Simulation summary

Within Boltzmann equation in r2SCAN+rVV10, CaAs₂P (P1̄, triclinic) is found to have a share of the lattice thermal conductivity that is tunnelling between modes at 300 K by the Boltzmann equation in r2SCAN of 2.92 % and a mean width of the phonons, as a share of their frequency, at 300 K by the Boltzmann equation in r2SCAN of 1.68 %.
AlZr₃N₄ (Pm3̄m, cubic) was studied in r²SCAN, where its bulk modulus equals 243 GPa.